Relaxed structures from a DFT study of these cases:
- an O vacancy with 2 N in place of 2 O beside it near the interface of amorphous HfO2 on amorphous InGaZn4O7
- an O vacancy near the interface of amorphous HfO2 on amorphous InGaZn4O7

They can include metastable forms and reference structures, such as a clean host or a free molecule. Learned potentials proposed many of the starting structures, and made any amorphous part.

A periodic cell (Ga11Hf40In11N2O154Zn44, charge +5, net moment 1 μB), relaxed in r2SCAN:
262
Lattice="11 0 0 0 11 0 0 0 26.5684" pbc="T T T"
O 4.34 8.57 0.153
O 10.954 7.127 0.529
O 2.915 6.44 0.658
O 9.674 9.469 0.827
In 1.365 2.521 0.89
O 6.716 8.899 0.952
Zn 7.297 7.044 1.091
O 1.869 9.981 1.126
Zn 0.019 10.797 1.161
O 6.12 5.504 1.305
Zn 5.851 1.739 1.42
O 1.221 4.47 1.512
Zn 2.845 8.322 1.471
In 7.924 10.444 1.612
O 5.169 10.912 1.559
Zn 4.37 5.947 1.997
Zn 3.315 0.045 2.128
O 10.782 1.522 2.095
Zn 10.128 7.866 2.152
O 7.725 1.376 2.307
O 2.545 1.788 2.471
O 5.273 3.189 2.516
O 8.825 4.037 2.605
Zn 6.841 4.252 2.643
Zn 5.487 9.068 2.566
O 8.392 7.207 2.75
Ga 9.208 2.282 2.836
O 4.146 7.753 2.903
Zn 1.438 5.137 3.264
O 3.408 5.354 3.634
O 0.066 6.487 3.642
O 6.995 9.898 3.619
Zn 0.925 1.755 3.739
In 3.68 3.126 3.759
O 10.191 9.163 3.886
In 8.99 5.614 4.01
O 3.92 10.551 3.994
Zn 5.731 0.162 4.43
Zn 8.173 8.61 4.411
O 1.669 3.421 4.47
O 9.857 1.802 4.577
O 7.033 4.76 4.557
Ga 3.473 7.004 4.635
O 2.117 8.379 4.592
Ga 0.341 7.952 4.745
Zn 10.069 10.873 4.838
O 1.214 0.281 5.146
O 5.005 1.996 5.071
Ga 2.699 10.034 5.211
Zn 6.359 3.276 5.515
O 8.108 7.099 5.603
O 9.966 4.868 5.76
Zn 6.369 6.096 5.836
O 4.906 7.352 5.771
Zn 0.973 4.615 5.887
Zn 9.501 2.994 6.15
O 2.28 6.03 6.151
O 8.93 10.243 6.275
O 10.977 7.9 6.549
O 5.993 10.753 6.467
Ga 1.15 1.431 6.626
Zn 4.646 1.223 6.812
O 7.732 2.321 6.808
O 5.419 4.538 6.903
Zn 5.247 8.919 6.859
O 3.302 9.642 6.938
Ga 7.695 0.391 6.989
O 0.393 3.048 7.029
In 9.376 6.442 7.122
Zn 3.716 5.345 7.293
O 2.801 1.225 7.433
Zn 10.344 9.513 7.547
O 10.99 0.438 7.706
Zn 1.571 7.326 7.705
O 7.832 5.339 8.156
In 6.613 3.592 8.445
O 0.011 5.879 8.502
Ga 2.546 10.516 8.472
O 5.227 1.972 8.576
O 3.298 6.909 8.617
O 6.134 8.281 8.695
O 7.689 0.147 8.823
Zn 0.694 4.074 8.774
O 2.669 4.18 8.841
O 9.272 8.051 8.816
O 1.183 9.21 8.826
Zn 3.305 2.382 9.173
Ga 0.166 1.217 9.342
Zn 5.74 0.376 9.533
Zn 4.284 8.351 9.47
In 6.88 6.433 9.621
O 4.057 10.287 9.681
O 1.944 0.835 9.835
Ga 10.164 6.724 9.909
In 7.765 9.284 9.865
O 10.785 2.878 9.998
O 5.466 4.931 10.069
In 3.435 5.582 10.253
O 7.375 3.034 10.519
O 10.133 0.292 10.57
Zn 8.165 1.237 10.587
In 0.245 9.403 10.725
O 8.748 5.993 10.865
O 0.502 7.276 11.025
O 3.923 2.299 11.136
O 6.793 10.86 11.159
O 3.936 7.456 11.292
O 6.89 7.772 11.303
Zn 5.585 3.377 11.43
O 9.263 8.942 11.413
In 3.312 0.276 11.571
Zn 8.515 4.217 11.578
Zn 10.603 1.965 11.809
O 2.58 4.996 12.056
O 1.668 10.052 12.127
Zn 2.534 3.006 12.333
Ga 5.41 8.024 12.323
N 10.398 4.043 12.396
Zn 8.562 7.365 12.412
Zn 1.072 6.218 12.505
Zn 2.77 8.512 12.499
O 8.895 1.44 12.622
Zn 8.877 10.441 12.563
O 4.572 9.643 12.654
O 1.077 1.816 12.992
Zn 6.114 10.885 13.02
N 0.203 4.512 13.104
O 5.145 4.08 13.228
O 3.708 0.914 13.615
O 8.09 4.177 13.602
O 6.344 1.721 13.686
O 1.65 7.584 13.747
Zn 3.571 5.188 13.794
O 5.754 7.03 13.815
Zn 0.91 10.92 13.844
O 7.459 9.675 13.885
Ga 8.052 2.345 14.012
O 10.152 9.963 14.003
Zn 6.463 5.207 14.055
O 9.348 6.785 14.076
O 2.848 3.347 14.323
Zn 10.726 8.142 14.434
Hf 4.701 2.433 14.635
Hf 0.944 2.799 14.938
Zn 3.779 10.53 14.953
O 1.89 9.852 15.264
O 10.246 3.667 15.42
O 4.272 8.707 15.387
Hf 8.611 10.29 15.443
O 8.492 1.283 15.537
Hf 9.097 5.297 15.52
O 3.099 5.923 15.502
O 0.589 1.013 15.595
Hf 2.37 7.81 15.735
Hf 6.031 7.898 15.701
O 7.143 6.09 15.796
O 4.987 3.948 16.049
O 4.912 0.911 16.082
O 0.446 7.366 16.142
O 7.853 3.782 16.318
O 6.882 9.611 16.479
O 9.987 9.461 16.584
O 1.739 3.377 16.743
Hf 3.272 4.623 17.103
Hf 1.022 10.556 17.07
O 5.197 6.905 17.25
Hf 8.829 2.284 17.41
O 9.531 5.949 17.402
Hf 6.465 4.861 17.489
Hf 5.893 0.175 17.617
O 2.456 8.806 17.565
Hf 10.364 7.764 17.824
O 2.147 0.868 17.94
O 10.437 0.911 17.99
O 7.798 0.625 18.239
O 2.754 6.187 18.267
O 10.18 3.446 18.384
Hf 0.974 2.357 18.499
O 4.793 4.305 18.511
Hf 3.966 7.845 18.607
O 4.842 9.859 18.648
O 7.558 3.328 18.706
O 8.687 8.61 18.748
O 0.19 9.536 18.77
O 7.384 5.976 18.914
O 5.267 1.527 19.155
O 2.312 3.817 19.178
Hf 9.038 4.875 19.434
O 0.462 7.09 19.431
Hf 9.443 10.539 19.482
O 5.542 7.582 19.908
Hf 4.151 3.251 20.131
Hf 1.757 5.617 20.148
Hf 7.608 7.752 20.247
O 2.458 10.384 20.29
Hf 4.398 10.942 20.39
O 9.072 1.31 20.506
O 0.833 1.956 20.476
O 2.914 7.568 20.463
Hf 1.137 8.841 20.507
Hf 7.185 2.086 20.568
O 10.891 4.692 20.651
O 8.951 6.441 20.879
O 8.534 3.756 21.02
O 10.885 10.429 21.037
O 5.837 3.539 21.104
O 8.495 9.543 21.071
O 6.31 0.327 21.166
O 3.489 1.577 21.22
O 3.481 4.927 21.185
Hf 10.265 2.715 21.529
Hf 4.726 7.487 21.782
Hf 1.69 0.604 21.895
O 4.617 9.56 21.882
O 10.84 7.969 22.069
O 6.731 8.138 22.168
O 1.366 5.967 22.279
Hf 10.151 5.888 22.479
O 1.759 9.514 22.51
O 5.797 5.962 22.609
O 7.403 2.278 22.698
O 10.868 1.173 22.845
Hf 9.84 9.839 22.792
Hf 6.439 10.136 22.819
O 1.801 3.138 22.98
Hf 6.562 4.124 23.008
O 10.348 3.905 23.183
Hf 2.922 4.679 23.168
O 3.481 7.188 23.342
O 8.285 5.506 23.441
Hf 1.448 7.766 23.481
O 8.24 10.868 23.496
O 4.625 3.555 23.664
O 8.808 8.311 23.802
O 2.252 0.751 23.912
Hf 7.11 7.112 24.105
O 5.647 0.503 24.18
Hf 0.533 2.366 24.508
O 10.898 6.671 24.47
O 5.923 8.822 24.509
O 10.984 9.547 24.556
Hf 7.682 1.486 24.68
Hf 4.026 1.9 24.846
Zn 9.193 4.103 24.913
O 2.432 5.605 24.9
O 9.515 2.018 24.983
O 7.262 3.599 24.957
O 5.602 6.076 25.22
O 2.197 8.404 25.246
Hf 3.894 7.101 25.471
Hf 1.899 10.401 25.472
O 2.391 2.81 25.631
Hf 9.845 8.104 25.627
O 10.997 4.01 25.761
O 3.722 0.112 25.905
O 8.184 7.02 25.905
O 0.683 0.892 26.145
Hf 5.535 10.111 26.124
Zn 5.929 4.38 26.248
O 7.269 0.282 26.282
O 5.232 2.529 26.273
Hf 1.063 5.609 26.429

A periodic cell (Ga11Hf40In11N2O154Zn44, charge +6), relaxed in HSE06:
262
Lattice="11 0 0 0 11 0 0 0 26.5684" pbc="T T T"
O 4.342 8.553 0.138
O 10.95 7.114 0.533
O 2.909 6.423 0.644
O 9.668 9.46 0.843
In 1.372 2.514 0.882
O 6.713 8.885 0.953
Zn 7.295 7.025 1.093
O 1.867 9.978 1.112
Zn 0.013 10.799 1.148
O 6.103 5.496 1.312
Zn 5.857 1.724 1.423
Zn 2.836 8.31 1.44
O 1.219 4.455 1.499
In 7.914 10.425 1.607
O 5.161 10.899 1.551
Zn 4.354 5.949 1.998
Zn 3.308 0.047 2.124
O 10.788 1.525 2.084
Zn 10.127 7.849 2.163
O 7.742 1.348 2.291
O 2.545 1.793 2.459
O 5.278 3.164 2.533
O 8.818 4.021 2.614
Zn 6.832 4.249 2.643
Zn 5.475 9.066 2.555
Ga 9.21 2.269 2.819
O 8.395 7.178 2.754
O 4.122 7.757 2.897
Zn 1.433 5.122 3.249
O 3.398 5.353 3.639
O 6.985 9.881 3.614
Zn 0.923 1.755 3.725
In 3.674 3.119 3.745
O 0.061 6.467 3.662
O 10.185 9.142 3.904
In 8.987 5.59 4.007
O 3.903 10.542 3.992
Zn 5.712 0.14 4.435
Zn 8.17 8.578 4.38
O 1.675 3.41 4.469
O 9.852 1.794 4.561
O 7.03 4.753 4.551
Ga 3.458 7.012 4.614
O 2.097 8.371 4.614
Ga 0.327 7.93 4.762
Zn 10.054 10.866 4.835
O 1.21 0.286 5.136
O 4.981 2.002 5.069
Ga 2.68 10.032 5.204
Zn 6.338 3.277 5.506
O 8.098 7.086 5.605
O 9.947 4.858 5.761
Zn 6.355 6.104 5.793
O 4.87 7.333 5.78
Zn 0.959 4.599 5.879
Zn 9.49 2.979 6.133
O 2.248 6.024 6.162
O 8.925 10.262 6.285
O 5.978 10.749 6.466
Ga 1.144 1.437 6.605
O 10.947 7.885 6.564
Zn 4.627 1.221 6.8
O 7.714 2.314 6.807
O 5.423 4.557 6.91
Zn 5.21 8.912 6.868
O 3.285 9.66 6.934
Ga 7.674 0.388 6.984
O 0.383 3.042 7.038
In 9.355 6.42 7.114
Zn 3.727 5.399 7.257
O 2.781 1.226 7.427
Zn 10.329 9.515 7.532
O 10.993 0.445 7.687
Zn 1.539 7.296 7.714
O 7.847 5.313 8.195
In 6.604 3.586 8.414
O 10.971 5.881 8.524
Ga 2.52 10.527 8.458
O 5.21 1.98 8.564
O 3.281 6.914 8.634
O 6.08 8.288 8.721
O 7.667 0.128 8.813
Zn 0.682 4.086 8.774
O 9.177 8.01 8.822
O 1.154 9.239 8.829
O 2.656 4.186 8.864
Zn 3.287 2.384 9.14
Ga 0.163 1.236 9.304
Zn 5.725 0.374 9.505
Zn 4.233 8.361 9.521
In 6.88 6.461 9.579
O 4.025 10.304 9.684
O 1.927 0.849 9.827
Ga 10.101 6.736 9.903
In 7.73 9.288 9.875
O 10.792 2.877 10.016
O 5.495 4.954 10.088
In 3.489 5.561 10.219
O 10.137 0.302 10.537
O 7.306 2.981 10.469
Zn 8.158 1.215 10.559
In 0.249 9.446 10.727
O 8.732 5.97 10.906
O 0.434 7.352 10.983
O 3.893 2.302 11.129
O 6.782 10.869 11.144
O 3.84 7.456 11.347
O 6.864 7.761 11.288
Zn 5.538 3.359 11.406
O 9.246 8.975 11.396
In 3.311 0.3 11.538
Zn 8.28 4.218 11.549
Zn 10.62 1.905 11.764
O 2.632 4.994 12.055
N 10.395 4.319 12.247
O 1.641 10.146 12.156
Zn 2.542 3.021 12.339
Zn 1.468 6.494 12.274
Ga 5.378 7.966 12.302
Zn 8.545 7.405 12.411
O 8.913 1.474 12.588
O 4.614 9.641 12.602
Zn 8.885 10.451 12.581
Zn 2.86 8.737 12.721
N 0.001 5.037 12.794
O 1.007 1.995 13.022
Zn 6.133 10.867 13.011
O 5.173 4.045 13.23
O 8.098 4.148 13.548
O 3.7 0.904 13.614
O 6.372 1.686 13.73
Zn 3.631 5.176 13.824
O 5.746 6.992 13.803
O 1.682 7.655 13.764
O 7.489 9.707 13.891
Zn 0.881 10.951 13.895
Ga 8.074 2.331 14.005
O 10.149 9.982 14.029
Zn 6.49 5.173 14.089
O 9.305 6.849 14.102
O 2.879 3.345 14.335
Zn 10.737 8.152 14.441
Hf 4.727 2.411 14.634
Hf 1.027 2.788 15.008
Zn 3.759 10.575 15.05
O 10.511 3.984 15.089
O 4.261 8.702 15.3
O 1.891 9.877 15.303
O 8.552 1.302 15.538
Hf 9.167 5.359 15.547
O 3.108 5.917 15.515
Hf 8.605 10.291 15.478
O 0.548 1.025 15.636
Hf 6.007 7.87 15.692
O 7.148 6.065 15.809
Hf 2.387 7.803 15.769
O 5.044 3.933 16.041
O 4.9 0.906 16.104
O 0.455 7.381 16.145
O 8.028 3.783 16.32
O 6.851 9.586 16.459
O 9.99 9.464 16.606
O 1.799 3.366 16.791
Hf 3.317 4.631 17.13
Hf 1.012 10.552 17.104
O 5.165 6.922 17.235
O 9.58 5.957 17.431
Hf 8.83 2.21 17.466
Hf 6.521 4.802 17.484
Hf 5.88 0.149 17.641
O 2.488 8.795 17.572
O 2.146 0.864 17.95
Hf 10.394 7.772 17.85
O 10.445 0.889 18.031
O 7.802 0.538 18.196
O 10.202 3.427 18.324
O 2.767 6.176 18.286
Hf 0.992 2.353 18.534
O 4.829 4.284 18.508
Hf 3.981 7.831 18.64
O 7.553 3.28 18.687
O 4.85 9.839 18.682
O 8.712 8.584 18.769
O 0.212 9.523 18.791
O 7.407 5.937 18.895
O 5.283 1.5 19.169
O 2.339 3.806 19.197
Hf 9.073 4.859 19.422
O 0.485 7.09 19.455
Hf 9.452 10.507 19.512
O 5.558 7.547 19.923
Hf 4.163 3.245 20.146
Hf 1.767 5.607 20.165
Hf 7.621 7.726 20.26
O 2.466 10.378 20.322
Hf 4.408 10.934 20.419
O 9.067 1.299 20.475
O 0.836 1.943 20.493
O 2.927 7.555 20.482
Hf 1.15 8.833 20.543
Hf 7.187 2.081 20.618
O 10.907 4.664 20.627
O 8.966 6.411 20.867
O 8.562 3.728 20.984
O 5.847 3.542 21.119
O 8.493 9.522 21.083
O 10.883 10.41 21.054
O 6.312 0.324 21.195
O 3.498 1.575 21.222
O 3.478 4.904 21.204
Hf 10.268 2.697 21.541
Hf 4.736 7.476 21.8
Hf 1.694 0.599 21.914
O 4.636 9.544 21.892
O 10.841 7.954 22.087
O 6.742 8.114 22.172
O 1.359 5.949 22.281
Hf 10.147 5.874 22.488
O 1.75 9.498 22.529
O 5.797 5.955 22.629
O 7.419 2.294 22.705
Hf 9.846 9.821 22.813
Hf 6.456 10.112 22.834
O 10.868 1.157 22.85
O 1.783 3.11 22.974
Hf 6.532 4.12 23.04
O 10.342 3.9 23.172
Hf 2.897 4.652 23.175
O 3.478 7.177 23.346
O 8.281 5.497 23.439
Hf 1.444 7.743 23.499
O 8.248 10.868 23.493
O 4.604 3.541 23.67
O 8.801 8.314 23.823
O 2.256 0.739 23.919
Hf 7.115 7.099 24.12
O 5.663 0.495 24.184
Hf 0.529 2.349 24.516
O 10.888 6.66 24.474
O 5.932 8.812 24.505
O 10.984 9.528 24.572
Hf 7.682 1.472 24.687
Hf 4.028 1.879 24.857
Zn 9.189 4.085 24.914
O 2.414 5.606 24.889
O 9.512 2.014 24.985
O 7.255 3.582 24.963
O 5.601 6.062 25.22
O 2.196 8.389 25.251
Hf 3.891 7.083 25.465
Hf 1.903 10.386 25.476
O 2.391 2.801 25.626
Hf 9.842 8.093 25.642
O 0 3.998 25.752
O 3.728 0.092 25.894
O 8.189 7 25.91
O 0.691 0.886 26.139
Hf 5.54 10.095 26.128
O 7.274 0.262 26.281
O 5.228 2.514 26.279
Zn 5.921 4.367 26.258
Hf 1.055 5.596 26.424

A periodic cell (Ga11Hf40In11N2O154Zn44, charge +5, net moment 1 μB), relaxed in HSE06:
262
Lattice="11 0 0 0 11 0 0 0 26.5684" pbc="T T T"
O 4.34 8.571 0.132
O 10.951 7.126 0.522
O 2.909 6.444 0.639
O 9.671 9.472 0.835
In 1.376 2.521 0.883
O 6.712 8.897 0.947
Zn 7.297 7.037 1.083
O 1.871 9.992 1.108
Zn 0.017 10.809 1.145
O 6.108 5.503 1.305
Zn 5.86 1.736 1.408
Zn 2.842 8.325 1.442
O 1.225 4.467 1.489
O 5.161 10.912 1.543
In 7.916 10.436 1.595
Zn 4.361 5.97 1.991
Zn 3.313 0.058 2.126
O 10.796 1.535 2.085
Zn 10.13 7.854 2.156
O 7.751 1.359 2.278
O 2.548 1.802 2.462
O 5.285 3.166 2.53
O 8.82 4.03 2.621
Zn 6.831 4.261 2.65
Zn 5.478 9.079 2.554
O 8.398 7.185 2.748
Ga 9.215 2.278 2.819
O 4.126 7.769 2.895
Zn 1.443 5.135 3.24
O 3.412 5.362 3.63
O 6.991 9.893 3.61
Zn 0.927 1.766 3.738
In 3.684 3.13 3.746
O 0.067 6.48 3.652
O 10.192 9.151 3.9
In 8.988 5.601 4.015
O 3.91 10.552 3.995
Zn 5.719 0.15 4.445
O 1.68 3.434 4.449
Zn 8.172 8.584 4.374
O 9.858 1.799 4.559
O 7.031 4.761 4.56
Ga 3.472 7.009 4.631
O 2.11 8.375 4.618
Ga 0.337 7.939 4.757
Zn 10.065 10.87 4.844
O 4.987 2.013 5.077
O 1.221 0.294 5.15
Ga 2.693 10.035 5.213
Zn 6.349 3.284 5.53
O 8.116 7.092 5.602
O 9.959 4.866 5.761
Zn 6.366 6.102 5.83
O 4.906 7.361 5.756
Zn 0.972 4.606 5.878
Zn 9.505 2.985 6.137
O 2.281 6.019 6.158
O 8.939 10.275 6.296
O 5.995 10.763 6.469
Ga 1.157 1.422 6.641
O 10.968 7.887 6.558
Zn 4.643 1.237 6.817
O 7.731 2.325 6.816
O 5.425 4.548 6.92
Zn 5.236 8.922 6.864
O 3.301 9.659 6.939
Ga 7.69 0.4 7.001
O 0.398 3.038 7.02
In 9.368 6.431 7.122
Zn 3.71 5.342 7.31
O 2.801 1.223 7.449
Zn 10.334 9.505 7.553
O 0.017 0.426 7.723
Zn 1.563 7.307 7.712
O 7.83 5.345 8.176
In 6.614 3.601 8.45
O 10.985 5.87 8.51
Ga 2.542 10.515 8.481
O 5.237 1.982 8.581
O 3.291 6.903 8.639
O 6.126 8.278 8.709
O 7.682 0.134 8.828
Zn 0.685 4.067 8.775
O 9.253 8.047 8.819
O 1.185 9.212 8.844
O 2.665 4.18 8.865
Zn 3.31 2.38 9.181
Ga 0.177 1.2 9.357
Zn 5.735 0.37 9.527
Zn 4.28 8.347 9.494
In 6.876 6.439 9.624
O 4.052 10.287 9.687
O 1.952 0.831 9.847
Ga 10.143 6.728 9.906
In 7.761 9.282 9.874
O 10.792 2.859 10
O 5.467 4.944 10.077
In 3.442 5.579 10.262
O 7.368 3.037 10.514
O 10.144 0.277 10.578
Zn 8.157 1.237 10.589
In 0.25 9.396 10.732
O 8.738 5.994 10.869
O 0.475 7.28 11.023
O 3.922 2.284 11.146
O 6.795 10.86 11.155
O 3.939 7.447 11.31
O 6.889 7.776 11.296
Zn 5.574 3.377 11.429
O 9.264 8.944 11.407
In 3.311 0.269 11.573
Zn 8.507 4.218 11.576
Zn 10.607 1.953 11.812
O 2.584 4.995 12.055
O 1.671 10.052 12.125
Zn 2.536 3.003 12.339
Ga 5.417 8.02 12.323
N 10.403 4.06 12.403
Zn 8.572 7.367 12.409
Zn 1.089 6.233 12.49
Zn 2.787 8.528 12.525
O 8.892 1.446 12.613
O 4.579 9.638 12.64
Zn 8.885 10.437 12.567
O 1.071 1.819 13.006
Zn 6.115 10.889 13.015
N 0.209 4.518 13.101
O 5.141 4.073 13.237
O 3.724 0.905 13.612
O 8.087 4.173 13.607
O 6.348 1.721 13.703
Zn 3.558 5.169 13.805
O 5.785 7.037 13.813
O 1.655 7.585 13.753
O 7.469 9.703 13.89
Zn 0.907 10.917 13.852
Ga 8.055 2.342 14.008
O 10.151 9.963 14.016
Zn 6.457 5.197 14.069
O 9.345 6.789 14.089
O 2.847 3.332 14.331
Zn 10.725 8.14 14.456
Hf 4.702 2.427 14.637
Hf 0.942 2.795 14.946
Zn 3.773 10.541 14.983
O 1.893 9.856 15.274
O 10.253 3.678 15.415
O 4.275 8.7 15.365
O 8.498 1.293 15.536
Hf 9.093 5.293 15.524
O 3.091 5.919 15.511
Hf 8.611 10.299 15.451
O 0.586 1.014 15.606
Hf 2.379 7.812 15.737
Hf 6.029 7.892 15.701
O 7.14 6.086 15.807
O 4.908 0.908 16.089
O 4.984 3.944 16.053
O 0.46 7.386 16.16
O 7.857 3.786 16.33
O 6.876 9.609 16.473
O 9.981 9.46 16.592
O 1.739 3.375 16.745
Hf 3.271 4.62 17.11
Hf 1.015 10.555 17.073
O 5.191 6.91 17.249
Hf 8.828 2.282 17.412
O 9.538 5.953 17.401
Hf 6.464 4.858 17.494
Hf 5.892 0.171 17.62
O 2.478 8.801 17.563
Hf 10.366 7.766 17.832
O 2.138 0.866 17.939
O 10.434 0.908 17.995
O 7.798 0.618 18.22
O 2.761 6.182 18.278
O 10.179 3.439 18.382
Hf 0.974 2.357 18.495
O 4.792 4.298 18.51
Hf 3.97 7.841 18.613
O 7.56 3.325 18.707
O 4.853 9.857 18.658
O 8.693 8.614 18.758
O 0.194 9.533 18.77
O 7.388 5.973 18.912
O 5.266 1.52 19.157
O 2.316 3.814 19.168
Hf 9.039 4.871 19.428
O 0.47 7.097 19.436
Hf 9.447 10.539 19.484
O 5.545 7.582 19.915
Hf 4.148 3.248 20.131
Hf 1.76 5.619 20.144
Hf 7.612 7.749 20.247
O 2.462 10.383 20.297
Hf 4.403 10.944 20.392
O 9.069 1.31 20.498
O 0.835 1.959 20.474
O 2.919 7.568 20.465
Hf 1.141 8.844 20.511
Hf 7.186 2.091 20.577
O 10.891 4.692 20.64
O 8.954 6.435 20.868
O 8.539 3.751 21.014
O 10.884 10.427 21.035
O 5.834 3.539 21.103
O 8.496 9.542 21.073
O 6.31 0.328 21.164
O 3.489 1.575 21.214
O 3.467 4.913 21.181
Hf 10.268 2.713 21.521
Hf 4.73 7.499 21.786
Hf 1.689 0.604 21.89
O 4.626 9.565 21.884
O 10.837 7.969 22.07
O 6.735 8.138 22.164
O 1.361 5.971 22.271
Hf 10.152 5.883 22.466
O 1.749 9.512 22.506
O 5.793 5.97 22.613
O 7.395 2.285 22.695
O 10.875 1.182 22.836
Hf 9.837 9.831 22.788
Hf 6.447 10.137 22.816
O 1.802 3.142 22.987
Hf 6.551 4.129 23.005
O 10.347 3.909 23.166
Hf 2.917 4.685 23.162
O 3.474 7.183 23.334
O 8.282 5.512 23.429
Hf 1.441 7.765 23.479
O 8.243 10.874 23.489
O 4.616 3.562 23.661
O 8.803 8.322 23.809
O 2.252 0.753 23.905
Hf 7.112 7.114 24.104
O 5.656 0.508 24.174
Hf 0.533 2.369 24.503
O 10.896 6.675 24.465
O 5.929 8.828 24.495
O 10.985 9.539 24.554
Hf 7.68 1.488 24.67
Hf 4.025 1.901 24.84
O 7.257 3.6 24.943
Zn 9.191 4.1 24.897
O 2.426 5.613 24.891
O 9.511 2.027 24.969
O 5.601 6.088 25.216
O 2.201 8.411 25.232
Hf 3.888 7.103 25.458
Hf 1.902 10.406 25.463
O 2.392 2.805 25.631
Hf 9.846 8.105 25.625
O 10.999 4.013 25.746
O 3.726 0.111 25.883
O 8.188 7.018 25.899
O 0.686 0.899 26.132
Hf 5.537 10.111 26.117
Zn 5.924 4.384 26.238
O 7.269 0.278 26.271
O 5.23 2.53 26.264
Hf 1.058 5.608 26.414
